* Cs2RbKCl2F2 (P2/m): PET-MAD-S 1.6+D3(BJ) (machine-learned potential) (remark: doubtful: the cell is unstable against strain in DFT) shear modulus (Hill average) 9.53 GPa, Young's modulus (Hill average) 24.59 GPa, Poisson's ratio (Hill average) 0.289, longitudinal speed of sound in a polycrystal 3.141 km/s, transverse speed of sound in a polycrystal 1.710 km/s, elastic Debye temperature 179.3 K
* YZrZn2 (Fm-3m, cubic): SevenNet-l3i5 (machine-learned potential) formation energy -0.29 eV per atom
* TiHfNbIr (F-43m, cubic): DFT (r2SCAN) formation energy -0.50 eV per atom
* Nb3N (P-6m2, hexagonal), fixed Re3N cell: DFT (r2SCAN) lowest optical phonon at the zone centre (negative if imaginary) -154.9 cm⁻¹
* Hf2TiSe3Te3 (P3m1, trigonal): HSE06+D3(BJ) (remark: without LO-TO splitting) highest zone-center phonon 299 cm⁻¹
* RuPtO4 (Cmmm), +1.2% biaxial strain in the (001) plane: HISS energy relative to the unstrained cell 4.595 meV/atom, mean in-plane stress, positive in tension 5.852 GPa
* Cs2LiInF6 (P-3m1, trigonal): DSH computed smallest direct gap 11.57 eV
* hcp Lu, under biaxial strain of +2% in the (11-20) plane: MS2 density of states within about 0.2 eV of the Fermi level 1.742 states/eV per atom, mean Fermi velocity 2.847 10⁵ m/s, energy relative to the unstrained cell 5.584 meV/atom, mean in-plane stress, positive in tension 2.393 GPa